DFT results

r2SCAN+rVV10 run on vacancy-compensated Sr-doped Hf0.5Zr0.5O2 in the antipolar Pbca structure, 3.12% Sr on cation sites, 1.56% V_O on O sites, clamped to the polar phase's (111) plane at -1% biaxial strain, in its own lowest orientation, one quasi-random Zr16Hf15SrO63 cell finished: CN_eff(O) = 3.4, average first-shell bond length of O = 2.133 angstrom
r2SCAN+rVV10 run on Y-W co-doped m-HfO2 (P21/c), 12.5 cat% Y and 6.25 cat% W, stress-free, one quasi-random Hf26Y4W2O64 cell finished: CN_eff(O) = 3.3, average first-shell bond length of O = 2.122 angstrom
r2SCAN+rVV10 run on scandium-doped Hf0.25Zr0.75O2, monoclinic P21/c polymorph, 12.5% cation-site substitution, 3.12% of O sites vacant as compensation, stress-free, one quasi-random Zr21Hf7Sc4O62 cell finished: CN_eff(O) = 3.4, average first-shell bond length of O = 2.131 angstrom
r2SCAN+rVV10 run on antipolar orthorhombic Pbca HfO2 with cation fractions of 6.25% barium and 12.5% tantalum, stress-free, one quasi-random Hf26Ta4Ba2O64 cell finished: CN_eff(O) = 3.2, average first-shell bond length of O = 2.122 angstrom